1. NaMgF3 [Pnma]: r2SCAN, with the LDA for the positron positron lifetime in the perfect crystal 155 ps
2. ScWN3 [R3c]: r2SCAN, with the LDA for the positron positron lifetime in the perfect crystal 143 ps
3. MnP-type PdGe [Pnma]: r2SCAN, with the LDA for the positron positron lifetime in the perfect crystal 134 ps
4. CaAg2Ge2 [I4/mmm]: r2SCAN, with the LDA for the positron positron lifetime in the perfect crystal 193 ps
5. full-Heusler Co2TiGa, vacancy: Co: r2SCAN, with the LDA for the positron positron lifetime in the perfect crystal 104 ps, share of the positron within 2 Å of the missing Co 82 %
6. FeAlSi [I4mm]: r2SCAN, with the LDA for the positron positron lifetime in the perfect crystal 113.6 ps
7. La3Sn [Pm-3m]: r2SCAN, with the LDA for the positron positron lifetime in the perfect crystal 194.2 ps
8. Fe2Co3Ge [P-3m1], vacancy: Co2: two-component LDA positron lifetime in the perfect crystal 99 ps, share of the positron within 2 Å of the missing Co2 81 %